Calculated properties

* VAu5 (space group Cmmm), (001)-oriented surface, a half layer of Au termination above VAu2: r²SCAN specific surface energy 1.26 J m⁻²
* LaYCuSi3 (space group Fmmm), (111) surface, ending in CuSi over LaY: r²SCAN specific surface energy 1.27 J m⁻²
* Cr5S8 (space group C2/m), (11-1) surface, ending in S over S and Cr: r²SCAN specific surface energy 0.54 J m⁻²
* CdPd3O4 (space group Pm-3n), (100)-oriented surface, a half layer of CdPd2 termination above PdO4: r²SCAN specific surface energy 1.64 J m⁻²
* nickel niobate (space group P4_2/mnm), (110)-oriented surface, 2 O termination above O: r2SCAN+U specific surface energy 0.93 J m⁻²
* Fe2AlGe (space group P4/mmm), (001)-oriented surface, a half layer of AlGe termination above 2 Fe: r²SCAN specific surface energy 1.74 J m⁻²
* BaPtSi3 (space group I4mm), (100)-oriented surface, BaPtSi3 termination above BaPtSi3: r²SCAN specific surface energy 0.85 J m⁻²
* LaYCu2Si2 (space group P-3m1), (10-12)-oriented surface, Si termination above Cu: r²SCAN specific surface energy 1.25 J m⁻²